crystal & case & functional & remark & I$_{IR}$ per cell (E ⊥ surface) [km/mol] \\
\hline
hydroxylated monoclinic HfO2(-111), with 2.3 terminal OH and 2.3 bridging OH per nm² & band of the umbrella of CH3 bonded to Si (2 modes per cell) at the reacting site after the step O-H* + SiMe2(NMe2)2 → O-SiMe2(NMe2)* + HNMe2, 1.3 nm² cell & DFT (PBEsol) & not checked against measurements; the product may have lower forms & 34 \\